We ran HSE on Zr2InN MAX phase (under biaxial strain of +2% in the (11-20) plane) and found that its computed band-gap energy is 0.00 eV.

When ordered ZnS0.6Te0.4 (C2) (-1.5% uniaxial strain parallel to [010]) is calculated with HSE, the computed band-gap energy is 2.51 eV.

We ran vdW-DF2 on ScPdP (P-62m) and found that its computed band-gap energy is 0.00 eV.

We ran vdW-DF-C09 on LaBN2 (R-3m) and found that its computed band-gap energy is 2.69 eV.